## ordered PbZr0.5Ti0.5O3 [R3m], Co substituting for Zr, Δμi = 0 for all elements, relative to the elemental phases
r2SCAN with HSE06 band edges results
remark: not checked against measurements
formation energy with Fermi level in mid gap: 7.14 eV
most stable charge with Fermi level in mid gap: -2 e

## SiH2Cl2* → SiH2Cl* + Cl* over RuSi(110) in the CsCl structure type, Ru/Si-terminated, carrying 6.2 CO/nm², 0.97 nm² surface supercell
harmonic transition-state theory on optB88-vdW//rev-vdW-DF2 results
remark: the same calculation in rev-vdW-DF2 missed its lab check on clean surfaces' barriers; the surface itself rearranges
log10 of the backward rate constant in s⁻¹ (300 °C, per site at unit coverages): 3.4

## amorphous InGaZnO4 of low density (5.53 g/cm³), mean spectrum of 64 random O atoms, defect-free, 1 eV broadening, energy scale calibrated to ZnO's measured peak
r2SCAN with half a core hole results
remark: such values missed their lab check; a learned potential made the glass
onset of the O K-edge absorption (where the cross-section reaches 0.25 Mb): 531.90 eV
centroid of the O K-edge absorption (over 528 to 548 eV): 538.86 eV
peak energy of the O K-edge absorption (the only peak): 536.7 eV

## amorphous Ga-Zn mixed oxide with a molar Ga-to-Zn ratio of 1:1, O atom (bonded to 3 Ga; 2.89 Å from the defect) at an O vacancy holding two H (charge +2; as one H on metal and a hydroxyl; the missing O was bonded to 2 Ga and 1 Zn; nearest metals Zn at 1.7 Å, Ga at 1.8 Å, Ga at 3.0 Å, Ga at 3.1 Å and Ga at 3.6 Å)
r²SCAN results
remark: not checked against measurements; a learned potential made the glass; includes a lasting rearrangement of the glass; without the cell's charged background, about 0.2 eV higher per unit of positive charge; with the core hole its sign may differ
initial-state O 1s binding-energy shift (relative to its element's mean in the defect-free film): 0.53 eV
initial-state O 1s binding-energy shift (relative to the same atom without the defect): 0.17 eV

## layered hexagonal GaN doped with 8.33 cat% Cr, held flat, zero stress, one Ga44Cr4N48 special quasirandom structure (SQS)
PBEsol results
remark: not checked against measurements
energy relative to the wurtzite phase: 395.2 meV per formula unit

## amorphous HfO2 on single-layer WSe2, added F atom (bonded to 2 W at 2.09 to 2.14 Å with an angle of 96°; 2.0 Å into the monolayer WSe2 from the interface) at a Se vacancy with added 2 F (charge -2; 1.2 Å into the monolayer WSe2 from the interface) in a stack
HSE06 ΔSCF on HSE06+D3(BJ) geometries results
remark: atoms' shifts narrowly missed their lab check; one small model of the interface
core-level F 1s binding energy (from the valence band maximum of monolayer WSe2, calibrated to one measured line): 683.11 eV

## hydroxylated monoclinic HfO2(001), with 7.6 bridging OH per nm², reaction O-H* + BCl3 → O-BCl2* + HCl (first ligand exchange), 1.06 nm² surface cell
transition-state theory on r2SCAN+rVV10 results
remark: this method missed its lab check on barriers; a higher saddle may lie on the way; a lower path may exist
log10 of the rate constant of crossing the barrier in s⁻¹ (from the adsorbed state, 100 °C): -0.6
log10 of the rate constant of crossing the barrier in s⁻¹ (from the adsorbed state, 200 °C): 2.4
log10 of the rate constant of crossing the barrier in s⁻¹ (from the adsorbed state, 300 °C): 4.4
log10 of the rate constant of crossing the barrier in s⁻¹ (from the adsorbed state, 400 °C): 5.8

## bare Ir(111) substrate, ordered monolayer of the alcohol C4H10O (R-OH → RO* + ½ H2, R = butyl), molecular coverage 4.49 nm⁻², 2 per periodic cell
r2SCAN+rVV10 on rev-vdW-DF2 geometries results
remark: not checked against measurements
work function of the uncoated surface: 5.64 eV

## orthorhombic Hf0.5Zr0.5O2(100) on amorphous SiO2, O atom (bonded to 1 Si at 1.58 Å and 1 Hf at 2.07 Å with an angle of 97°; 4.7 Å from the defect's centre; 0.5 Å into the amorphous SiO2 from the interface) at an O vacancy (charge -2; 3.0 Å into the orthorhombic Hf0.5Zr0.5O2 from the interface) in a stack
PBEsol ΔSCF on HSE06 geometries results
remark: atoms' shifts narrowly missed their lab check; one small model of the interface; the alloy is an ordered stand-in
core-level O 1s binding-energy shift (relative to the same atom without the defect): -0.29 eV
initial-state part of the O 1s shift (relative to the same atom without the defect): -0.30 eV
final-state (screening) part of the O 1s shift (relative to the same atom without the defect): 0.01 eV

## hafnium [P6_3/mmc], vacancy-mediated migration of Si, occupying the Hf lattice site, associated with a missing Hf atom
optB86b-vdW on r2SCAN geometries results
remark: the same calculation in r2SCAN missed its lab check on differences between solutes
activation energy of diffusion with equilibrium vacancies: 3.22 eV
activation energy of diffusion at a fixed vacancy concentration: 0.90 eV

## HF + GeF(OH)2(GeH3) → GeH4 + GeF2(OH)2 (in water), 1 mol dm⁻³ in pure water, undissociated forms, no explicit solvent
r2SCAN-D4/SMD//B3LYP-D4 results
remark: checked against only a few measurements; the continuum hydrates HF too weakly
Gibbs energy of reaction at 25 °C: -18.3 kJ/mol

## wurtzite AlN [P63mc], B on Al's site next to interstitial N, charge 0, spin 1/2, about Cs symmetry, nucleus: N with 1 N at 1.36 Å, 1 B at 1.51 Å and 3 Al at 2.07 to 2.29 Å, part of the defect and with the most spin
HSE06 results
principal ¹⁴N hyperfine value (smallest in size): -7.10 MHz
principal ¹⁴N hyperfine value (middle in size): -8.06 MHz
principal ¹⁴N hyperfine value (largest in size): 86.6 MHz
core-polarization part of the isotropic ¹⁴N hyperfine coupling: -31.0 MHz

## iridium oxide [P4_2/mnm], interstitial C diffusion, in its equilibrium configuration C kicks out a host O atom and occupies its site
PBEsol on rescaled r2SCAN geometries results
remark: not checked against measurements
migration barrier for diffusion along [001] (without zero-point energy): 2.06 eV
migration barrier for diffusion along [001] (with zero-point energy from r2SCAN): 2.03 eV

## wet-chemical oxidation of silicon by an aqueous NH3/H2O2 mixture as modeled at the Si-Si bond of the SiHF2-SiH3 cluster, 3 additional explicit water molecules, 1 M preassociated etchant, stepwise oxidation
r2SCAN-D4/SMD//B3LYP-D4 results
remark: this method missed its lab check; the change with temperature is unreliable
log10 of the Eyring rate per bond in s⁻¹ (80 °C, 1 mol/L of preassociated etchant): 7.9

## lone N ad-atom on Nb(100)
RPBE results
remark: the same calculation in r2SCAN+rVV10 missed its lab check on barriers
hopping diffusion barrier in the easiest direction: 1.577 eV

## otherwise adsorbate-free InAs(110) surface, reaction H* + H* → H2(g) (recombinative desorption) at two bonded surface atoms (In-H and As-H), surface cell area 1.57 nm²
transition-state theory on r2SCAN+rVV10 results
remark: this method missed its lab check on barriers
log10 of the rate constant of crossing the barrier in s⁻¹ (400 °C): 3.5
log10 of the rate constant of crossing the barrier in s⁻¹ (550 °C): 5.3
log10 of the rate constant of crossing the barrier in s⁻¹ (700 °C): 6.5

## a-InGaZnO (In:Ga:Zn = 3:1:1), O atom (bonded to 3 In and 1 Zn; 3.37 Å from the defect) at an O vacancy (charge 0; the missing O was bonded to 3 In and 1 Zn; nearest metals In at 2.0 Å, In at 2.1 Å, Zn at 2.5 Å, In at 2.7 Å and Zn at 2.9 Å)
r²SCAN results
remark: such values missed their lab check; a learned potential made the glass; it may ionize in a larger cell; the sign means little, as η is near 1
quadrupole coupling C_Q of ¹⁷O: 1.29 MHz
field-gradient asymmetry η: 1

## (110) ZnF2 surface, ligand transfer F* + SiBr4 → Br* + SiFBr3, which hands Br to a top Zn atom (originally bonded to 5 F), surface unit cell of 1.65 nm²
rev-vdW-DF2//r2SCAN+rVV10 results
remark: r2SCAN+rVV10 missed its lab check on barriers
activation barrier (from the adsorbed state): 0.63 eV
transition-state energy (relative to the separated reactants): -0.08 eV
reverse barrier (from the adsorbed products): 0.98 eV

## Rh(CH2CHCHCH2)Cp adsorbed on Rh(211) precovered with 7.3 CO per nm², 1.78 nm² surface supercell
rev-vdW-DF2 results
remark: this method missed its lab check on clean surfaces
formation energy (against Rh(CH2CHCHCH2)Cp(g)): -3.11 eV

## low-cristobalite SiO2 (101) facet terminated by single silanols at 4.9/nm², Hf atom (in C7H14HfN3; bonded to 3 N and 5 C, and to O of the surface) of the adsorbed product of the step O-Hf(C5H5)(NMe2)2* + N2H4 → O-Hf(C5H5)(NMe2)(NHNH2)* + HNMe2 (earlier: HfCp(NMe2)3 binds at O-H and loses NMe2 as HNMe2), 0.61 nm⁻² coverage
r2SCAN ΔSCF on r2SCAN+rVV10 geometries results
remark: not checked against measurements; the product may have lower forms; less sure for a transition metal in a compound
core-level Hf 4f7/2 binding-energy shift (relative to Hf bonded to 3 N and 5 C in gaseous HfCp(NMe2)3): 1.22 eV
initial-state part of the Hf 4f7/2 shift (relative to Hf bonded to 3 N and 5 C in gaseous HfCp(NMe2)3): 1.58 eV
final-state (screening) part of the Hf 4f7/2 shift (relative to Hf bonded to 3 N and 5 C in gaseous HfCp(NMe2)3): -0.36 eV

## adsorbed W monomer on a pseudomorphic Nb double layer on Ta(110)
r2SCAN+rVV10 results
remark: the added element's arrangement is assumed
distance to the nearest Nb atom (at the easiest hop's saddle): 2.39 Å
height above the clean surface's outermost atom (at the easiest hop's saddle): 1.74 Å
Bader charge (at the easiest hop's saddle): -0.58 e
magnitude of its Hirshfeld spin moment (at the easiest hop's saddle): 0.00 μB

## lone Fe ad-atom on Ru(10-10)
PBEsol results
distance to the nearest Ru atom (at its lowest site): 2.43 Å
height above the clean surface's outermost atom (at its lowest site): 1.35 Å
Bader charge (at its lowest site): 0.33 e
magnitude of its Hirshfeld spin moment (at its lowest site): 2.97 μB

## one W adatom on strained Mo(110) (εxx = εyy = +1.5%)
transition-state theory on r2SCAN+rVV10 results
remark: not checked against measurements
rate per path of hopping in the easiest direction (25 °C): 0.81 s⁻¹
rate per path of hopping in the easiest direction (100 °C): 240 s⁻¹
rate per path of hopping in the easiest direction (250 °C): 150000 s⁻¹
rate per path of hopping in the easiest direction (400 °C): 5.5e+06 s⁻¹

## MgO [Fm-3m], Ga on Mg's site next to Ti on Mg's site, in its lowest form at each charge
HSE06 results
remark: the pair may not be bound; the supercell may bias an open shell's anisotropy; not checked against measurements
lowest principal value of the elastic dipole (positive if it expands the crystal) (charge +2, Fermi level at the valence band top): 1.7 eV
middle principal value of the elastic dipole (positive if it expands the crystal) (charge +2, Fermi level at the valence band top): 3.6 eV
highest principal value of the elastic dipole (positive if it expands the crystal) (charge +2, Fermi level at the valence band top): 4.2 eV

## bare Au(111), ordered monolayer of the alcohol C12H26O (R-OH → RO* + ½ H2, R = dodecyl)
rev-vdW-DF2 results
remark: not checked against measurements; without the herringbone reconstruction; a small difference, which magnifies errors
reaction energy per added molecule (on going from 3.92 to 4.58 per nm², negative if favourable): -0.4 eV
reaction energy per added molecule (on going from 4.58 to 5.49 per nm², negative if favourable): 0.0 eV

## hydrogen-passivated Si(100)-2×1 surface with one hydrogen atom on each dimer atom, etch step (*Si)2(*SiH)SiH → the surface without it + SiH2(g) (SiH2 leaving, with its neighbour's H), 1.18 nm² supercell
HSE06-D3(BJ)//r2SCAN+rVV10 results
remark: r2SCAN+rVV10 missed its lab check on barriers; for the first to leave a perfect terrace; the products lie above the transition state; the saddle covers only part of the step
activation barrier: 2.78 eV
overall barrier (largest rise from any state to a later one, desorption included): 6.88 eV

## 4H-SiC/SiO2 heterostructure formed on the polar faces (model no. 3), C atom (bonded to 1 H at 1.10 Å and 3 Si at 1.92 to 1.97 Å; bonded to the added H; 3.8 Å into the 4H-SiC from the interface at the Si face (0001) of 4H-SiC) at interstitial H (charge +1; 4.5 Å into the 4H-SiC from the interface at the Si face (0001) of 4H-SiC) in a stack
HSE06 ΔSCF results
remark: atoms' shifts narrowly missed their lab check; one small model of the interface
core-level C 1s binding-energy shift (relative to the same atom without the defect): 1.71 eV

## zinc-blende indium antimonide [F-43m], C interstitial defect, under the most favourable growth conditions for the dopant, Δμ_C = 0 eV relative to the elemental phase
r2SCAN+rVV10 with HSE06 band edges results
remark: an unsure finite-size correction; a lower state may be missing; not checked against measurements
formation energy with Fermi level at valence band top (charge 0): 4.79 eV
formation energy with Fermi level at valence band top (charge -1): 5.76 eV

## alpha-alumina [R-3c], Ni interstitial defect, total magnetic moment 1 μB for q = -1 and 0 μB for q = -2
HSE06 results
remark: one charge is never the lowest (negative U); one vibration describes it poorly; from an extrapolated curve; such values missed their lab check
Huang Rhys factor (charge -2, from the geometry of charge -1): 35

## single Pd-for-Mo substitution 1.5 Å under the terminating Si plane of Mo3Si(110), off-site relaxation of Pd
BEEF-vdW on rescaled rev-vdW-DF2 geometries results
remark: the same calculation in rev-vdW-DF2 missed its lab check on pure metals
substitution energy (Pd taken from solid Pd, Mo returned to solid Mo): 0.72 eV
segregation energy (from the like site 4.1 Å deep, negative if this site is favored): -0.62 eV

## Al(C2H5)2Cl adsorbed on the Al-terminated θ-CuAl2(001) surface
optB88-vdW//rev-vdW-DF2 results
remark: the same calculation in rev-vdW-DF2 missed its lab check on binding energies
harmonic free energy of adsorption at 10 Pa (200 °C): -0.27 eV
harmonic free energy of adsorption at 10 Pa (300 °C): -0.01 eV
harmonic free energy of adsorption at 10 Pa (400 °C): 0.25 eV

## CH3 adsorbed on Al-terminated Al3Ta(110) precovered with 9.3 C per nm², 1.4 nm² cell
rev-vdW-DF2 results
remark: this method missed its lab check on clean surfaces; the surface itself rearranges; the layer rearranges into a lower form than its reference; the layer has a lower arrangement that the search missed; the search may have missed a lower arrangement of the layer; may include a further rebuilding of the surface
adsorption energy (negative if bound): -2.69 eV